Relaxed structures from a DFT study of Zr on Al's site next to Zr on Al's site in AlN (P63mc)

They can include metastable forms and reference structures, such as a clean host or a free molecule. Learned potentials proposed many of the starting structures, and made any amorphous part.

A periodic cell (Al148N150Zr2, charge +1, net moment 1 μB), relaxed in HSE06:
300
Lattice="15.5237 0 0 -7.7618 13.4439 0 0 0 14.9044" pbc="T T T"
Al -0.029 1.802 -0.001
Al 12.439 1.799 0
Al 1.53 4.501 -0.001
Al 0.004 7.15 0
Al 9.313 7.171 0
Al 0.073 12.506 0.002
N 0 1.795 1.898
N 3.112 1.789 1.89
N 9.315 1.789 1.893
N 12.422 1.796 1.897
N -1.556 4.483 1.894
N 1.55 4.48 1.898
N 4.656 4.483 1.897
N 7.761 4.486 1.896
N 10.864 4.481 1.895
N -3.106 7.173 1.895
N -0.002 7.166 1.897
N 3.101 7.17 1.896
N 6.208 7.17 1.895
N 9.315 7.17 1.898
N -4.661 9.857 1.896
N -1.549 9.86 1.893
N 1.553 9.854 1.898
N 4.657 9.859 1.895
N 7.761 9.86 1.895
N -6.212 12.547 1.897
N 0.01 12.542 1.909
N 3.109 12.549 1.898
N 6.207 12.551 1.897
N 6.222 1.806 2.037
N -3.11 12.53 2.037
Al 1.546 0.896 2.491
Al 7.8 0.876 2.548
Al 10.878 0.895 2.489
Al 13.971 0.897 2.486
Al -0.005 3.588 2.484
Al 3.102 3.591 2.491
Al 6.212 3.633 2.537
Al 9.315 3.588 2.487
Al 12.418 3.588 2.483
Al -1.555 6.273 2.483
Al 1.551 6.274 2.486
Al 4.653 6.283 2.486
Al 7.762 6.283 2.488
Al 10.866 6.274 2.484
Al -3.107 8.961 2.487
Al 0.007 8.954 2.489
Al 3.108 8.961 2.484
Al 6.208 8.964 2.482
Al 9.307 8.958 2.488
Al -4.697 11.626 2.537
Al -1.516 11.628 2.548
Al 1.571 11.641 2.494
Al 4.66 11.649 2.484
Al 7.752 11.65 2.486
Al 4.641 0.906 2.568
N 1.554 0.896 4.387
N 4.649 0.901 4.437
N 7.773 0.889 4.424
N 10.868 0.897 4.383
N 13.971 0.896 4.38
N -0.002 3.586 4.378
N 3.106 3.583 4.387
N 6.21 3.599 4.416
N 9.311 3.584 4.384
N 12.418 3.586 4.378
N -1.554 6.274 4.378
N 1.552 6.274 4.38
N 4.656 6.275 4.381
N 7.762 6.275 4.383
N 10.866 6.274 4.379
N -3.105 8.966 4.384
N 0 8.961 4.383
N 3.106 8.962 4.379
N 6.21 8.963 4.378
N 9.313 8.962 4.383
N -4.669 11.644 4.416
N -1.54 11.646 4.424
N 1.556 11.649 4.389
N 4.658 11.65 4.379
N 7.761 11.652 4.381
Al -0.004 1.796 4.966
Al 3.094 1.799 4.998
Al 6.214 1.799 4.991
Al 9.326 1.797 4.987
Al 12.422 1.795 4.967
Al -1.554 4.482 4.966
Al 1.548 4.483 4.966
Al 4.651 4.49 4.984
Al 7.768 4.49 4.985
Al 10.868 4.483 4.966
Al -3.105 7.168 4.966
Al -0.001 7.166 4.967
Al 3.103 7.171 4.967
Al 6.209 7.172 4.968
Al 9.315 7.17 4.968
Al -4.661 9.849 4.985
Al -1.55 9.846 4.987
Al 1.556 9.854 4.969
Al 4.658 9.858 4.966
Al 7.759 9.858 4.968
Al -6.22 12.548 4.984
Al -3.108 12.54 4.991
Al 0.014 12.54 5.005
Al 3.111 12.547 4.969
Al 6.208 12.548 4.967
N -0.003 1.795 6.859
N 3.103 1.794 6.889
N 6.211 1.794 6.888
N 9.319 1.795 6.878
N 12.42 1.795 6.861
N -1.554 4.482 6.861
N 1.548 4.483 6.859
N 4.656 4.485 6.875
N 7.764 4.484 6.877
N 10.868 4.483 6.861
N -3.106 7.168 6.861
N -0.001 7.168 6.861
N 3.104 7.17 6.862
N 6.209 7.171 6.863
N 9.314 7.17 6.863
N -4.658 9.856 6.877
N -1.552 9.853 6.878
N 1.554 9.855 6.862
N 4.658 9.859 6.862
N 7.76 9.859 6.863
N -6.213 12.547 6.875
N -3.105 12.546 6.888
N 0.004 12.545 6.894
N 3.109 12.548 6.862
N 6.209 12.548 6.862
Al 1.54 0.897 7.45
Al 10.875 0.894 7.449
Al 13.97 0.897 7.446
Al -0.004 3.587 7.446
Al 3.098 3.595 7.45
Al 12.419 3.587 7.448
Al -1.554 6.273 7.448
Al 1.551 6.275 7.446
Al 10.866 6.274 7.449
Al 0.006 8.956 7.449
Al 3.107 8.961 7.449
Al 6.208 8.963 7.45
Al 4.66 11.65 7.449
Al 4.658 0.896 7.469
Al 7.767 0.9 7.461
Al 6.209 3.59 7.46
Al 9.32 3.591 7.453
Al 4.656 6.281 7.451
Al 7.761 6.28 7.452
Al -3.107 8.955 7.453
Al 9.309 8.96 7.452
Al -4.662 11.649 7.46
Al -1.553 11.645 7.461
Al 1.565 11.644 7.45
Al 7.756 11.649 7.451
N 1.538 0.896 9.337
N 10.875 0.893 9.342
N 13.97 0.896 9.342
N -0.004 3.587 9.342
N 3.097 3.598 9.337
N 9.319 3.592 9.345
N 12.418 3.587 9.345
N -1.554 6.274 9.345
N 1.552 6.275 9.342
N 4.657 6.28 9.345
N 7.76 6.279 9.345
N 10.866 6.274 9.346
N -3.108 8.955 9.345
N 0.007 8.957 9.342
N 3.108 8.962 9.344
N 6.209 8.963 9.346
N 9.309 8.961 9.345
N 1.566 11.643 9.34
N 4.66 11.649 9.344
N 7.756 11.649 9.345
N 4.659 0.895 9.386
N 7.768 0.901 9.362
N 6.209 3.588 9.363
N -1.553 11.644 9.362
N -4.66 11.651 9.363
Al -0.01 1.797 9.928
Al 3.077 1.808 9.899
Al 6.221 1.801 9.941
Al 9.335 1.801 9.916
Al 12.423 1.795 9.928
Al -1.555 4.483 9.931
Al 1.544 4.487 9.928
Al 4.646 4.491 9.922
Al 7.77 4.491 9.924
Al 10.87 4.485 9.933
Al -3.106 7.165 9.933
Al 0 7.165 9.928
Al 3.102 7.172 9.929
Al 6.208 7.174 9.932
Al 9.314 7.17 9.93
Al -4.661 9.847 9.924
Al -1.549 9.837 9.916
Al 1.558 9.853 9.93
Al 4.658 9.858 9.931
Al 7.758 9.858 9.932
Al -3.106 12.533 9.941
Al 0.018 12.537 9.903
Al 3.112 12.546 9.93
Al 6.207 12.549 9.929
Al -6.224 12.552 9.922
N -0.014 1.8 11.824
N 3.057 1.82 11.78
N 9.346 1.805 11.808
N 12.425 1.798 11.824
N -1.557 4.484 11.828
N 1.539 4.489 11.824
N 4.639 4.492 11.816
N 7.774 4.493 11.819
N 10.869 4.485 11.832
N -3.107 7.167 11.832
N -0.002 7.162 11.824
N 3.099 7.172 11.826
N 6.207 7.171 11.83
N 9.315 7.17 11.826
N -4.661 9.842 11.819
N -1.547 9.825 11.808
N 1.555 9.852 11.827
N 4.657 9.859 11.829
N 7.76 9.86 11.83
N 0.029 12.531 11.789
N 3.112 12.548 11.827
N -6.228 12.558 11.816
N 6.205 12.551 11.826
N 6.229 1.798 11.876
N -3.1 12.528 11.876
Al 4.602 0.928 12.295
Al 7.826 0.87 12.34
Al -1.498 11.609 12.34
Al 1.53 0.904 12.403
Al 10.887 0.895 12.409
Al 13.968 0.898 12.413
Al -0.009 3.59 12.413
Al 3.087 3.601 12.403
Al 6.206 3.639 12.377
Al 9.319 3.59 12.408
Al 12.419 3.587 12.414
Al -1.554 6.273 12.414
Al 1.549 6.276 12.413
Al 4.65 6.286 12.414
Al 7.763 6.285 12.412
Al 10.865 6.275 12.415
Al 0.011 8.945 12.409
Al -3.107 8.956 12.408
Al 3.108 8.961 12.415
Al 6.207 8.964 12.416
Al 9.306 8.956 12.412
Al -4.706 11.627 12.377
Al 1.574 11.639 12.414
Al 4.661 11.649 12.415
Al 7.748 11.652 12.414
N 7.951 0.816 14.23
N 4.463 1.009 14.155
N -1.389 11.528 14.23
N 1.504 0.898 14.309
N 10.916 0.891 14.309
N 13.968 0.896 14.312
N -0.011 3.591 14.315
N 3.079 3.626 14.309
N 9.309 3.587 14.316
N 12.416 3.588 14.314
N 6.197 3.746 14.267
N -1.557 6.275 14.314
N 1.551 6.277 14.312
N 4.642 6.309 14.312
N 7.767 6.302 14.31
N 10.863 6.276 14.316
N 0.029 8.923 14.309
N 9.293 8.944 14.31
N -3.109 8.966 14.316
N 3.112 8.961 14.312
N 6.205 8.965 14.313
N -4.802 11.581 14.267
N 1.602 11.623 14.315
N 4.662 11.646 14.312
N 7.724 11.647 14.312
Zr 6.252 1.744 14.872
Al 9.405 1.797 14.899
Al 2.995 1.856 14.895
Al -1.56 4.486 14.901
Al 4.624 4.539 14.899
Al 7.78 4.537 14.901
Al 10.87 4.487 14.901
Al -3.108 7.165 14.901
Al 3.095 7.182 14.902
Al 6.205 7.181 14.899
Al -4.696 9.815 14.901
Al -1.511 9.778 14.899
Al 1.568 9.841 14.902
Al 4.658 9.858 14.9
Al 7.75 9.857 14.899
Al -6.276 12.548 14.899
Zr -3.041 12.535 14.872
Al 3.128 12.543 14.902
Al 6.194 12.55 14.902

A periodic cell (Al148N150Zr2, net moment 2 μB), relaxed in HSE06:
300
Lattice="15.5237 0 0 -7.7618 13.4439 0 0 0 14.9044" pbc="T T T"
Al -0.001 1.791 -0.001
Al 9.311 1.795 0.002
Al 7.76 4.481 0.002
Al 6.21 7.167 0.002
Al 1.545 9.855 0.044
Al -6.212 12.548 -0.001
Al 6.212 12.55 0.005
N -0.003 1.788 1.896
N 3.099 1.79 1.892
N 6.202 1.796 1.893
N 9.309 1.793 1.899
N 12.421 1.792 1.89
N -1.557 4.464 1.88
N 1.55 4.467 1.887
N 4.656 4.474 1.893
N 7.759 4.48 1.898
N 10.863 4.479 1.894
N -0.009 7.14 1.879
N 3.11 7.145 1.873
N -3.114 7.165 1.882
N 6.207 7.166 1.899
N 9.31 7.169 1.894
N -4.675 9.864 1.88
N -1.584 9.867 1.879
N 4.674 9.865 1.883
N 7.762 9.862 1.89
N -6.215 12.548 1.896
N 6.208 12.547 1.902
N -3.119 12.554 1.887
N -0.02 12.566 1.873
N 3.118 12.56 1.883
N 1.535 9.85 2.025
Al 3.163 8.921 2.45
Al 1.546 11.724 2.45
Al 1.549 0.895 2.482
Al 4.651 0.9 2.479
Al 7.751 0.908 2.488
Al 10.87 0.909 2.481
Al 13.969 0.896 2.484
Al -0.004 3.579 2.478
Al 3.104 3.579 2.479
Al 6.207 3.584 2.484
Al 9.311 3.586 2.486
Al 12.414 3.581 2.478
Al -1.574 6.249 2.464
Al 1.558 6.257 2.461
Al 4.662 6.259 2.488
Al 7.761 6.271 2.486
Al 10.86 6.27 2.482
Al -0.086 8.914 2.466
Al -3.138 8.957 2.464
Al 6.222 8.96 2.481
Al 9.308 8.962 2.478
Al -4.665 11.651 2.479
Al -1.565 11.665 2.461
Al 4.656 11.652 2.485
Al 7.76 11.65 2.484
N -1.601 6.212 4.349
N 3.288 8.847 4.332
N -3.183 8.952 4.349
N 1.543 11.869 4.332
N 1.549 0.895 4.38
N 4.65 0.905 4.376
N 7.74 0.933 4.386
N 10.879 0.939 4.374
N 13.969 0.894 4.383
N -0.004 3.577 4.379
N 3.108 3.575 4.376
N 6.21 3.586 4.381
N 9.31 3.59 4.382
N 12.407 3.578 4.372
N 1.571 6.248 4.353
N 4.677 6.237 4.386
N 7.763 6.269 4.382
N 10.856 6.268 4.379
N -0.24 8.825 4.361
N 6.252 8.953 4.374
N 9.302 8.957 4.372
N 4.646 11.646 4.389
N -4.667 11.653 4.379
N -1.566 11.681 4.353
N 7.758 11.651 4.383
Zr 1.549 9.858 4.841
Al -0.033 7.042 4.926
Al -1.68 9.895 4.926
Al -0.001 1.786 4.969
Al 3.099 1.79 4.968
Al 6.195 1.806 4.973
Al 9.31 1.802 4.968
Al 12.425 1.805 4.972
Al -1.57 4.45 4.969
Al 1.556 4.458 4.964
Al 4.661 4.463 4.973
Al 7.76 4.481 4.968
Al 10.863 4.479 4.965
Al 3.13 7.115 4.989
Al -3.114 7.165 4.953
Al 6.215 7.163 4.968
Al 9.31 7.169 4.965
Al 4.73 9.847 4.984
Al -4.694 9.86 4.969
Al 7.775 9.859 4.972
Al 6.21 12.548 4.973
Al -6.216 12.55 4.969
Al -3.123 12.563 4.964
Al -0.036 12.598 4.989
Al 3.131 12.618 4.984
N -0.013 6.924 6.805
N -1.771 9.971 6.805
N 0.001 1.786 6.865
N 3.101 1.791 6.865
N 6.205 1.799 6.872
N 9.314 1.8 6.871
N 12.428 1.802 6.869
N -1.573 4.435 6.865
N 1.573 4.437 6.861
N 4.66 4.475 6.872
N 7.76 4.481 6.867
N 10.864 4.48 6.866
N -3.105 7.171 6.861
N 3.112 7.166 6.889
N 6.215 7.167 6.871
N 9.312 7.169 6.866
N -4.708 9.865 6.865
N 4.743 9.863 6.873
N 7.774 9.863 6.869
N -6.215 12.553 6.865
N -3.133 12.588 6.861
N 0 12.557 6.889
N 3.151 12.621 6.873
N 6.217 12.553 6.869
N 1.856 10.035 6.965
Zr 0.055 8.995 7.108
Al 0 3.575 7.449
Al 10.862 6.272 7.448
Al -4.666 11.657 7.449
Al 1.552 0.896 7.452
Al 4.648 0.914 7.459
Al 7.759 0.914 7.466
Al 10.882 0.936 7.469
Al 13.973 0.898 7.454
Al 3.115 3.569 7.459
Al 6.213 3.587 7.459
Al 9.311 3.591 7.455
Al 12.408 3.576 7.462
Al -1.586 6.21 7.461
Al 1.576 6.212 7.461
Al 4.67 6.263 7.466
Al 7.765 6.269 7.455
Al -3.177 8.966 7.461
Al 3.228 8.965 7.506
Al 6.251 8.956 7.469
Al 9.301 8.959 7.462
Al -1.595 11.703 7.461
Al 4.667 11.658 7.459
Al 7.764 11.653 7.454
Al 1.615 11.758 7.507
N 0.001 3.585 9.349
N 10.867 6.275 9.347
N -4.657 11.654 9.349
N 1.553 0.897 9.351
N 4.656 0.902 9.356
N 7.762 0.907 9.362
N 10.872 0.912 9.366
N 13.972 0.899 9.353
N 3.108 3.583 9.356
N 6.212 3.587 9.355
N 9.315 3.59 9.352
N 12.418 3.588 9.358
N -1.554 6.271 9.354
N 1.561 6.268 9.356
N 4.666 6.269 9.362
N 7.766 6.273 9.352
N -3.109 8.963 9.354
N 0.021 8.975 9.358
N 3.146 8.953 9.393
N 6.225 8.961 9.366
N 9.316 8.961 9.358
N -1.553 11.663 9.356
N 1.564 11.692 9.393
N 4.66 11.654 9.363
N 7.764 11.652 9.353
Al 0.002 1.793 9.936
Al 3.103 1.792 9.942
Al 6.208 1.797 9.942
Al 9.316 1.8 9.945
Al 12.425 1.799 9.946
Al -1.55 4.48 9.94
Al 1.554 4.477 9.94
Al 4.66 4.478 9.942
Al 7.763 4.483 9.94
Al 10.866 4.484 9.938
Al -3.104 7.171 9.936
Al 0.006 7.184 9.923
Al 6.217 7.168 9.945
Al 9.316 7.169 9.938
Al -4.657 9.863 9.94
Al -1.538 9.858 9.923
Al 1.57 9.87 9.918
Al 7.77 9.862 9.946
Al -6.209 12.55 9.936
Al -3.109 12.552 9.94
Al 6.215 12.551 9.939
Al 3.113 7.165 9.953
Al 4.679 9.863 9.965
Al -0.001 12.558 9.953
Al 3.119 12.565 9.965
N 0.001 1.792 11.833
N 3.103 1.792 11.837
N 6.208 1.795 11.837
N 9.315 1.797 11.839
N 12.422 1.795 11.84
N -1.551 4.48 11.835
N 1.553 4.478 11.835
N 4.658 4.48 11.837
N 7.762 4.482 11.837
N 10.865 4.483 11.834
N -3.106 7.17 11.832
N 0.002 7.172 11.833
N 6.213 7.169 11.839
N 9.314 7.169 11.834
N -4.658 9.861 11.835
N -1.55 9.86 11.833
N 1.563 9.865 11.837
N 7.765 9.862 11.84
N -6.21 12.549 11.833
N -3.108 12.55 11.835
N 6.214 12.551 11.836
N 3.107 7.17 11.852
N 4.665 9.862 11.859
N 0 12.551 11.852
N 3.111 12.554 11.859
Al 1.552 0.896 12.42
Al 4.656 0.898 12.42
Al 7.761 0.902 12.422
Al 10.868 0.905 12.427
Al 13.974 0.897 12.422
Al 0 3.583 12.418
Al 3.105 3.584 12.42
Al 6.21 3.586 12.423
Al 9.314 3.588 12.424
Al 12.418 3.588 12.419
Al -1.552 6.275 12.411
Al 1.55 6.271 12.416
Al 4.662 6.271 12.422
Al 7.764 6.273 12.424
Al 10.866 6.274 12.419
Al -3.104 8.964 12.411
Al 0.009 8.968 12.413
Al 3.103 8.968 12.43
Al 6.217 8.96 12.427
Al 9.316 8.961 12.419
Al 1.555 11.648 12.43
Al -4.659 11.654 12.418
Al -1.556 11.652 12.416
Al 4.665 11.657 12.429
Al 7.764 11.654 12.422
N 1.55 0.896 14.317
N 4.655 0.898 14.315
N 7.76 0.903 14.315
N 10.864 0.902 14.32
N 13.971 0.895 14.318
N -0.001 3.58 14.312
N 3.105 3.583 14.315
N 6.21 3.586 14.318
N 9.312 3.586 14.32
N 12.415 3.585 14.313
N -1.557 6.27 14.308
N 1.55 6.267 14.312
N 4.662 6.27 14.315
N 7.761 6.272 14.32
N 10.862 6.272 14.314
N -3.111 8.961 14.308
N 0.003 8.965 14.334
N 3.096 8.967 14.346
N 6.213 8.958 14.32
N 9.311 8.96 14.313
N 1.551 11.642 14.346
N -4.662 11.653 14.312
N -1.56 11.654 14.312
N 4.662 11.655 14.321
N 7.761 11.652 14.318
Al 3.102 1.792 14.901
Al 6.206 1.795 14.902
Al 12.42 1.794 14.901
Al -1.555 4.476 14.893
Al 1.55 4.473 14.897
Al 4.657 4.478 14.902
Al 10.864 4.481 14.902
Al -3.11 7.168 14.891
Al -0.004 7.158 14.889
Al 3.106 7.157 14.888
Al 9.313 7.169 14.902
Al -4.664 9.86 14.892
Al -1.565 9.862 14.889
Al 4.666 9.863 14.896
Al 7.763 9.859 14.901
Al -3.113 12.551 14.897
Al -0.011 12.556 14.888
Al 3.112 12.554 14.896

A periodic cell (Al148N150Zr2, charge -1, net moment 1 μB), relaxed in HSE06:
300
Lattice="15.5237 0 0 -7.7618 13.4439 0 0 0 14.9044" pbc="T T T"
Al -0.009 1.788 0.007
Al 3.095 1.794 0.003
Al 9.271 1.837 0.027
Al 12.43 1.857 0.021
Al -1.549 4.492 0.007
Al 1.548 4.473 0.003
Al 4.65 4.478 0.002
Al 7.745 4.496 0.007
Al 10.86 4.487 0.001
Al -0.017 7.139 0.004
Al 6.213 7.15 0.007
Al 9.313 7.17 0.001
Al 4.673 9.8 0.027
Al 7.763 9.851 0.001
Al -6.199 12.546 0.007
Al -3.141 12.549 0.004
Al 6.27 12.526 0.021
N 1.558 9.572 1.83
N -0.247 12.697 1.83
N 0.003 1.795 1.904
N 3.096 1.797 1.899
N 6.176 1.843 1.895
N 9.309 1.814 1.927
N 12.464 1.874 1.909
N -1.544 4.492 1.903
N 1.551 4.473 1.899
N 4.652 4.479 1.899
N 7.756 4.492 1.907
N 10.866 4.494 1.905
N -0.023 7.12 1.9
N 3.131 7.116 1.895
N -3.106 7.172 1.9
N 6.215 7.161 1.907
N 9.314 7.171 1.9
N 4.672 9.844 1.927
N -4.657 9.858 1.9
N -1.546 9.863 1.893
N 7.772 9.853 1.905
N 6.302 12.547 1.909
N -6.197 12.55 1.903
N -3.16 12.554 1.9
Zr 1.596 11.677 2.001
N 3.423 12.732 1.997
Al 1.551 0.896 2.486
Al 4.65 0.902 2.48
Al 13.969 0.895 2.488
Al 7.72 0.954 2.496
Al 10.926 0.986 2.53
Al -0.002 3.585 2.486
Al 3.103 3.585 2.485
Al 6.2 3.606 2.493
Al 9.312 3.604 2.499
Al 12.432 3.625 2.502
Al -1.562 6.266 2.495
Al 1.553 6.266 2.48
Al 4.669 6.256 2.493
Al 7.767 6.277 2.493
Al 10.866 6.282 2.487
Al -0.019 8.906 2.491
Al 3.133 8.899 2.496
Al -3.101 8.966 2.479
Al 6.224 8.952 2.499
Al 9.321 8.959 2.487
Al -4.669 11.648 2.495
Al 7.802 11.643 2.502
Al -1.611 11.664 2.491
Al 4.764 11.659 2.53
N 1.554 0.896 4.386
N 4.656 0.9 4.382
N 7.758 0.915 4.392
N 10.876 0.943 4.423
N 13.974 0.898 4.395
N 0 3.587 4.386
N 3.105 3.586 4.384
N 6.208 3.593 4.391
N 9.314 3.601 4.396
N 12.425 3.604 4.4
N -1.553 6.277 4.392
N 1.554 6.272 4.382
N 4.663 6.27 4.391
N 7.767 6.277 4.39
N 10.868 6.281 4.386
N -3.102 8.965 4.38
N -0.002 8.956 4.386
N 3.118 8.951 4.392
N 6.223 8.955 4.396
N 9.321 8.962 4.386
N 4.702 11.637 4.423
N 7.78 11.648 4.4
N -4.656 11.65 4.392
N -1.56 11.654 4.386
N 1.57 11.662 4.386
Al 1.559 9.887 4.935
Al 0.027 12.541 4.935
Al 3.11 12.551 4.913
Al 0.002 1.794 4.969
Al 3.105 1.794 4.967
Al 6.206 1.797 4.972
Al 9.314 1.803 4.981
Al 12.429 1.808 4.991
Al -1.547 4.488 4.978
Al 1.553 4.482 4.967
Al 4.655 4.481 4.975
Al 7.761 4.487 4.975
Al 10.868 4.491 4.977
Al -3.103 7.176 4.97
Al 0.004 7.172 4.97
Al 3.106 7.166 4.972
Al 6.213 7.167 4.975
Al 9.317 7.173 4.973
Al -4.652 9.859 4.97
Al -1.547 9.863 4.963
Al 4.665 9.854 4.981
Al 7.77 9.857 4.977
Al 6.227 12.55 4.991
Al -6.201 12.55 4.978
Al -3.102 12.552 4.97
N 0.004 1.796 6.867
N 3.103 1.794 6.865
N 6.204 1.797 6.867
N 9.314 1.799 6.881
N 12.426 1.801 6.888
N -1.548 4.484 6.873
N 1.552 4.48 6.865
N 4.655 4.481 6.87
N 7.76 4.485 6.87
N 10.868 4.488 6.872
N -3.105 7.172 6.867
N 0.002 7.168 6.866
N 3.106 7.164 6.867
N 6.211 7.167 6.87
N 9.316 7.172 6.87
N -4.656 9.858 6.867
N -1.553 9.859 6.862
N 1.555 9.858 6.857
N 4.662 9.857 6.881
N 7.768 9.857 6.872
N -6.206 12.551 6.873
N -3.107 12.551 6.866
N 0 12.551 6.857
N 3.118 12.556 6.854
N 6.22 12.551 6.888
Al 4.655 0.899 7.449
Al 7.758 0.895 7.441
Al 1.552 6.272 7.449
Al -3.102 8.965 7.45
Al 0.005 8.966 7.437
Al 3.101 8.962 7.441
Al -1.547 11.655 7.437
Al 1.564 11.659 7.425
Al 1.553 0.899 7.454
Al 10.869 0.889 7.452
Al 13.978 0.901 7.457
Al 0.002 3.585 7.454
Al 3.103 3.585 7.453
Al 6.209 3.587 7.452
Al 9.314 3.591 7.452
Al 12.42 3.593 7.457
Al -1.552 6.277 7.451
Al 4.658 6.273 7.452
Al 7.763 6.275 7.456
Al 10.868 6.278 7.457
Al 6.214 8.961 7.452
Al 9.317 8.963 7.457
Al 7.768 11.649 7.457
Al -4.654 11.651 7.451
Al 4.651 11.659 7.452
N 4.65 0.899 9.343
N 7.753 0.899 9.337
N 13.976 0.899 9.348
N 3.102 3.584 9.349
N 6.207 3.588 9.347
N 9.313 3.594 9.344
N -1.557 6.274 9.345
N 1.55 6.267 9.343
N 4.658 6.271 9.347
N -3.108 8.961 9.345
N -0.004 8.959 9.336
N 3.102 8.954 9.337
N 6.216 8.958 9.344
N -4.66 11.649 9.345
N -1.558 11.651 9.336
N 1.557 11.655 9.35
N 1.55 0.897 9.351
N 10.865 0.887 9.369
N -0.001 3.583 9.351
N 12.416 3.591 9.35
N 7.763 6.275 9.351
N 10.865 6.276 9.353
N 9.315 8.961 9.353
N 7.765 11.646 9.35
N 4.648 11.656 9.369
Al -0.001 1.793 9.942
Al 3.101 1.792 9.937
Al 6.202 1.795 9.926
Al 9.304 1.8 9.915
Al 12.423 1.797 9.925
Al -1.553 4.483 9.934
Al 1.55 4.479 9.937
Al 4.654 4.48 9.934
Al 7.759 4.483 9.935
Al 10.863 4.483 9.94
Al -3.106 7.171 9.936
Al -0.001 7.167 9.923
Al 3.102 7.164 9.926
Al 6.209 7.168 9.935
Al 9.313 7.17 9.94
Al 4.658 9.847 9.915
Al -4.657 9.858 9.936
Al -1.554 9.859 9.922
Al 1.55 9.853 9.918
Al 7.761 9.856 9.94
Al -6.209 12.547 9.934
Al -3.109 12.549 9.923
Al -0.006 12.55 9.918
Al 6.215 12.55 9.925
Al 3.095 12.543 9.981
N -0.005 1.79 11.84
N 3.096 1.793 11.833
N 6.192 1.8 11.818
N 9.293 1.814 11.799
N 12.431 1.806 11.813
N -1.551 4.481 11.827
N 1.548 4.475 11.833
N 4.65 4.478 11.829
N 7.754 4.485 11.829
N 10.861 4.482 11.837
N -3.108 7.169 11.832
N -0.004 7.153 11.814
N 3.102 7.153 11.818
N 6.208 7.162 11.829
N 9.312 7.169 11.836
N 1.546 9.832 11.81
N 4.664 9.831 11.799
N -4.66 9.858 11.832
N -1.56 9.855 11.815
N 7.759 9.855 11.837
N -6.21 12.549 11.827
N -3.122 12.554 11.814
N -0.027 12.557 11.81
N 6.226 12.553 11.813
N 3.087 12.538 11.951
Al 1.547 0.894 12.423
Al 4.65 0.896 12.416
Al 7.751 0.91 12.394
Al 13.963 0.892 12.424
Al 10.858 0.968 12.393
Al -0.005 3.583 12.423
Al 3.1 3.583 12.42
Al 6.203 3.587 12.416
Al 9.302 3.593 12.429
Al 12.42 3.594 12.421
Al -1.555 6.27 12.416
Al 1.548 6.269 12.416
Al 4.655 6.268 12.416
Al 7.759 6.273 12.423
Al 10.865 6.275 12.425
Al -0.016 8.941 12.401
Al 3.111 8.947 12.394
Al 6.21 8.949 12.429
Al -3.107 8.962 12.422
Al 9.313 8.961 12.425
Al -1.579 11.649 12.401
Al 1.468 11.603 12.436
Al 4.714 11.609 12.393
Al 7.77 11.649 12.421
Al -4.662 11.652 12.416
N 1.545 0.895 14.321
N 4.643 0.9 14.316
N 7.738 0.935 14.277
N 13.953 0.887 14.327
N 10.843 1.153 14.257
N -0.005 3.58 14.321
N 3.099 3.582 14.317
N 6.199 3.596 14.312
N 9.285 3.627 14.325
N 12.433 3.63 14.312
N -1.563 6.265 14.31
N 1.548 6.261 14.316
N 4.66 6.26 14.312
N 7.762 6.275 14.318
N 10.864 6.28 14.32
N -0.049 8.891 14.28
N 3.126 8.924 14.277
N 6.231 8.918 14.325
N -3.11 8.96 14.317
N 9.318 8.958 14.32
N 1.277 11.493 14.308
N 4.868 11.503 14.258
N -4.671 11.647 14.31
N -1.64 11.646 14.28
N 7.807 11.642 14.312
Zr 3.122 12.558 14.742
Al 6.191 1.808 14.903
Al 3.108 7.147 14.903
Al -3.105 7.171 14.902
Al 1.523 9.73 14.866
Al -4.657 9.859 14.902
Al -1.545 9.864 14.89
Al -0.127 12.588 14.866
